First-principles data

Calculations on the (111) surface plane of Th4AlGe (space group I422, No. 97) with r2SCAN+rVV10 yield an E_surf of 1.5 J/m2.
Calculations on PbSe2 (space group Fd-3m, No. 227) with DFT (r2SCAN) (remark: without scattering by electrons) yield a BTE-calculated LTC along the a axis at room temperature using r2SCAN of 1.22 W/mK, a b-axis lattice thermal conductivity at room temperature from the Boltzmann transport equation with r2SCAN of 1.22 W/mK, a κL along c at room temperature (r2SCAN-BTE) of 1.22 W/mK, a lattice contribution to the thermal conductivity at room temperature (directional average, single isotope per element, r2SCAN + BTE) of 1.23 W/mK and a lattice thermal conductivity along the most conductive direction at room temperature (BTE, r2SCAN) of 1.22 W/mK.
With r2SCAN+rVV10, we obtain for La2PbSi2 (space group Cmmm, No. 65) an incompressibility of 67 GPa.
With DFT (r2SCAN), we obtain for D024 TiPd3 (space group P63/mmc) a net magnetization of 0.0 Bohr magnetons per atom.